DFT results

## pyrite-type CdS2, temperature: 900, bands: hse06, carriers: electrons, doping: 19
AMSET without the carriers' screening of phonons (r²SCAN's bands fitted to HSE06's, with spin-orbit coupling) results
AMSET thermopower at n = 10¹⁹ cm⁻³ and T = 900 K: -537 μV K⁻¹
AMSET power factor at 900 K and optimal electron doping: 16.4 μW/(cm K²)
n-type PF_max at 900 K (AMSET, best axis): 16.4 μW/(cm K²)
n-type power factor anisotropy at 900 K (AMSET, best-axis peak over worst-axis value at the same doping): 1.0
maximum figure of merit zT under electron doping at 900 K using an assumed lattice thermal conductivity: 0.90

## La2CaC6 [P21/c], temperature: 900, bands: hse06, carriers: electrons, doping: 19
AMSET without the carriers' screening of phonons (r²SCAN's bands fitted to HSE06's, with spin-orbit coupling) results
AMSET thermopower at n = 10¹⁹ cm⁻³ and T = 900 K: -536 μV K⁻¹
AMSET power factor at 900 K and optimal electron doping: 10.6 μW/(cm K²)
n-type PF_max at 900 K (AMSET, best axis): 17.0 μW/(cm K²)
n-type power factor anisotropy at 900 K (AMSET, best-axis peak over worst-axis value at the same doping): 3.5
maximum figure of merit zT under electron doping at 900 K using an assumed lattice thermal conductivity: 0.70